- BaBi₃(311) surface in Pm-3m, no. 221, 9.1 Å film: vdW-DF3-opt2 work function Φ 3.45 eV
- Ag₂Cu₂In(10-11) surface in R-3m, no. 166, 5.0 Å film: DFT-LDA work function Φ 4.31 eV
- MgGa₂Al₂(100) surface in I4/mmm, no. 139, 4.1 Å film: DFT (PBEsol) work function Φ 4.18 eV
- Mn₃Ni₂(101) surface in P4/mmm, no. 123, 10.8 Å film: HSE06 hybrid DFT work function Φ 3.49 eV
- BaAg₄Zn₄(001) surface in I4/m, no. 87, 9.1 Å film: HSE06 hybrid DFT work function Φ 4.15 eV
- CaLaPd₄Ge₂(11-20) surface in P-6m2, no. 187, 10.9 Å film: r2SCAN meta-GGA work function Φ 3.69 eV
- D03 Mn₃Si(110) surface, 7.9 Å film: DFT-LDA work function Φ 5.15 eV
- Nb₃WCN₃(11-20) surface in P3m1, no. 156, 7.3 Å film: BEEF-vdW work function Φ 4.42 eV
- W₆Mo(100) surface in Fmmm, no. 69, 7.9 Å film: DFT-LDA work function Φ 4.61 eV
- Zr2Se3Te, neutral Se vacancy (site 3 of 3) in a sheet, 24-atom cell: r2SCAN meta-GGA (remark: doubtful) work function Φ 4.77 eV
- TiPd₂In(11-20) surface in P6₃/mmc, no. 194, 8.7 Å film: DFT-LDA work function Φ 4.22 eV
- TiCoAgAl in P4mm, (110) surface, 4.0 Å film: SOGGA work function Φ 4.28 eV
- Ga4NAs2Sb in I-42m, (100) surface, 13.8 Å film: r2SCAN+D3(BJ)-ATM work function Φ 4.89 eV
- Sc₄InC₂S(11-20) surface in P-6m2, no. 187, 8.4 Å film: HISS work function Φ 3.34 eV
- Nb₂RhCo(110) surface in P4/mmm, no. 123, 7.9 Å film: r2SCAN meta-GGA work function Φ 4.16 eV
- RbCuF₃, (100)-oriented slab, about 12 Å thick, with H for the outermost F: DFT-LDA (remark: doubtful) work function Φ 4.75 eV